At the PBE+U level, Ti3LiO4 in Cmmm (at a pressure of 15 GPa) shows a DOS near E_F (about ±0.2 eV) of 0.339 states/eV per atom.